Computed values

compound, space group, functional, relative energy E_rel vs. the AlB₂-type polymorph [meV atom⁻¹]
YGe₂, #12, PET-OMAD-S (machine-learned potential), -28.09